According to MACE-MPA-0 (machine-learned potential), Cd6S4TeSe (space group R3, #146) has a ΔEf of -0.60 eV/atom.

At the PET-OMat-S (machine-learned potential) level, Hf2TiNiSi4 (space group Pm) shows a ΔEf of -0.52 eV/atom.

According to GGA-PBE, Au2BiCl (space group R3m, #160) has a ΔEf of 0.10 eV/atom.

At the GGA-PBE level, Ba2PbHfO6 (space group P4/mmm, #123) shows a ΔEf of -2.49 eV/atom.